DFT results

At the r2SCAN level, a Cu-for-Hf substitution (CuHf) in HfC (space group Fm-3m) (chemical-potential range limited by precipitation of the pure elements or by vacancies forming spontaneously, without other compounds as competing phases) (remark: not checked against measurements) shows a solution energy (Hf-rich, Cu from bulk Cu) of 6.45 eV and a solution energy (C-rich, Cu from bulk Cu) of 5.00 eV.
According to HISS + one-dimensional multiphonon theory with HSE06 coupling, the Li-vacancy pair (LiZn–VIn) in InGaZnO4 (space group P2/m) (cation-ordered structure, In site coordinated by 6 O, average distance 2.19 Å, total magnetic moment 3 μB for q = +1 and 2 μB for q = 0) (remark: the same atoms are lower as another defect; the carrier changes its orbital on the way; from an extrapolated curve; other routes probably dominate; such values missed their lab check badly, and real capture can be far faster) has a direct multiphonon capture cross-section at 300 K (electron capture at charge +1) of 3.6e-21 cm².
According to PBE0-D3(BJ)/SMD//B3LYP-D4, OH⁻ attack on a GaCl2(H2O)-PH2 cluster representing GaP with Ga–P bond rupture in aqueous medium (microsolvated by 3 additional H2O, c(etchant) = 1 mol/L, bond hydrolysis) (remark: this method missed its lab check; the change with temperature is unreliable; the metal has fewer neighbors than in many solids, so may react far more easily than its film; the metal may hold too few waters; ωB97M-V's barriers on metals are below measured ones) has a log10 of the Eyring rate per bond in s⁻¹ (80 °C, 1 mol/L of etchant) of -3.2.
At the r2SCAN-D4//ωB97X-D3(BJ) level, the gas-phase dissociative electron attachment e⁻ + TiCpBr → TiBr + Cp⁻ (remark: not checked against measurements) shows a thermochemical threshold energy at 0 K of 2.77 eV.
According to transition-state theory on rev-vdW-DF2//r2SCAN+rVV10, the reaction O-H* + Hf(MeCp)2Me(OMe) → O-Hf(MeCp)2(OMe)* + CH4 (Hf(MeCp)2Me(OMe) = methoxo(methyl)bis(methylcyclopentadienyl)hafnium) at a full inhibitor layer of butylphosphonic acid (bound by BuPO3H2 + OH* → PC4H10O3* + H2O; 3.3 per nm²) on a-HfO2 with an OH site density of 6.7 sites/nm² (A = 1.19 nm², P = 10 Pa) (remark: not checked against measurements; a spectator ligand has slipped on or left its metal; an unconfirmed saddle; one patch of a glass that a learned potential made; with estimated vibrations) has a log10 of the rate constant of the reaction from the adsorbed state in s⁻¹ (250 °C) of -14.2.
At the r2SCAN level, an O atom (bonded to 1 In and 3 Zn; 3.71 Å from the defect) at an O vacancy (charge +2; the missing O was bonded to 1 In and 3 Zn; nearest metals In at 2.1 Å, Zn at 2.3 Å, Zn at 2.5 Å, Zn at 2.8 Å and Ga at 3.4 Å) in amorphous In-Ga-Zn-O (In:Ga:Zn = 1:1:2) (remark: such values missed their lab check; a learned potential made the glass) shows a quadrupole coupling C_Q of ¹⁷O of -1.99 MHz and a field-gradient asymmetry η of 0.84.
At the optB88-vdW//r2SCAN+rVV10 level, the reaction Mo(cht)(CO)3 → Mo(cht)(CO)2* + CO (Mo(cht)(CO)3 = tricarbonyl(cycloheptatriene)molybdenum) at a full inhibitor layer of acetylacetone (enol) (bound by Hacac + NH2* → C5H7O2* + NH3; 3.4 per nm²), less one molecule per cell, on amorphous Si3N4 with 4.3 NH2 and 4.3 NH per nm² (1.16 nm² cell) (remark: not checked against measurements; from a constrained structure, not a true saddle; its edge-sharing tetrahedra may be unusually reactive; one patch of a glass that a learned potential made; the slab has a lower form) shows a transition-state energy (relative to the separated reactants) of 1.99 eV, an activation barrier (from the adsorbed state) of 3.04 eV and a shift of the transition-state energy by the inhibitor (inhibited less uninhibited surface, each at its best site) of 1.52 eV.
At the optB88-vdW//rev-vdW-DF2 level, the reaction Al(N(CH3)2)(dmap)* → Al(N(CH3)2)* + dmap* on Al/Ni-terminated NiAl(110) (dmap: 1-dimethylamino-2-propoxide) (remark: this method puts whole depositions too far uphill) shows a reaction energy (each species adsorbed separately) of 1.17 eV.
At the PBE0-D3(BJ)//ωB97X-D3(BJ) level, dissociative electron attachment to gas-phase TiH3Cl yielding TiH2Cl⁻ + H (remark: not checked against measurements) shows a thermochemical threshold energy at 0 K of 0.60 eV.
According to r2SCAN+rVV10, the reaction O-H* + Hf(NEtMe)4 → O-Hf(NEtMe)3* + HNEtMe (first ligand exchange) on hydroxyl-terminated hexagonal La2O3(0001) with a surface OH density of 10.0 nm⁻² (lateral cell area of 1.20 nm²) (remark: crowded by its periodic images) has a H-N distance at the transition state (a bond that the reaction forms) of 1.33 Å, a Hf-O distance at the transition state (a bond that the reaction forms) of 2.20 Å, a O-H distance at the transition state (a bond that the reaction breaks) of 1.17 Å, a Hf-N distance at the transition state (a bond that the reaction breaks) of 2.41 Å and a lower bound on the transition state's imaginary frequency of 800 cm-1.
At the r2SCAN+rVV10//rev-vdW-DF2 level, B2* on Al/Ir-terminated IrAl(110) (remark: the same calculation in rev-vdW-DF2 missed its lab check) shows a formation energy (against BH3(g) and H2(g)) of -1.30 eV.
At the PBE0-D3(BJ)/SMD//B3LYP-D4 level, the aqueous cleavage of the Ga-As bond of Ga(OH)2(H2O)-AsH2 (a cluster model of GaAs) by H3PO4 (6 further explicit waters, etchant at 1 mol/L, a path on which the metal first binds the new group) (remark: this method missed its lab check; in ωB97M-V/SMD it lies below a neighboring minimum, so is no barrier from that side; the vibrations don't confirm a saddle; includes the metal's uptake of water; the metal may hold too few waters) shows a Gibbs energy of the third transition state relative to the separated reactants (Ga-As breaks, 25 °C) of -10.9 kJ/mol.
According to transition-state theory on HSE06-D3(BJ)//r2SCAN+rVV10, the reaction SiCl2(g) + H* → SiHCl2* (insertion in a surface bond) at a surface Si atom on H-covered Si(001)-2×1, strained by +1.5% in its plane (2.44 nm² cell) (remark: not checked against measurements) has a log10 of the rate of crossing the barrier in s⁻¹ (from the gas at 1 Torr, per free site, 400 °C) of 2.5, a log10 of the rate of crossing the barrier in s⁻¹ (from the gas at 1 Torr, per free site, 600 °C) of 2.3, a log10 of the rate of crossing the barrier in s⁻¹ (from the gas at 1 Torr, per free site, 800 °C) of 2.2, a log10 of the rate of crossing the barrier in s⁻¹ (from the gas at 1 Torr, per free site, 1000 °C) of 2.2, a log10 of the rate constant of crossing the barrier in s⁻¹ (from the adsorbed state, 400 °C) of 6.8 and a log10 of the rate constant of crossing the barrier in s⁻¹ (from the adsorbed state, 600 °C) of 8.0.
According to rev-vdW-DF2, dissociation of cyclo[C(CCH2)CHCHCHCH]* into cyclo[C(CCH2)CCHCHCH]* and H* on the Ru/Si-terminated (110) slab of CsCl-type RuSi (remark: this method missed its lab check; the barrier may be too low, as DFT didn't follow the whole path) has an activation barrier from the adsorbed reactant of 0.93 eV and an energy of the transition state relative to the gas-phase reactant of -1.66 eV.
According to PBE0-D3(BJ)//ωB97X-D3(BJ), Cl⁺ fragment ion production via e⁻ + ZrCl2(OH) → ZrCl(OH) + Cl⁺ + 2e⁻ in the gas phase (remark: not checked against measurements; a ground state's spin is unsure) has a thermochemical threshold energy at 0 K of 18.27 eV.
At the r2SCAN level, an O atom (bonded to 1 In and 3 Zn; 2.80 Å from the defect) at an O vacancy holding one H (charge +1; as H on metal; the missing O was bonded to 1 In and 3 Zn; nearest metals Zn at 1.7 Å, Zn at 1.9 Å, In at 2.2 Å, Zn at 2.5 Å and Ga at 3.6 Å) in amorphous In-Ga-Zn-O (In:Ga:Zn = 1:1:4) (remark: not checked against measurements; a learned potential made the glass; without the cell's charged background, about 0.2 eV higher per unit of positive charge; with the core hole its sign may differ) shows an initial-state O 1s binding-energy shift (relative to its element's mean in the defect-free film) of 0.55 eV and an initial-state O 1s binding-energy shift (relative to the same atom without the defect) of 0.49 eV.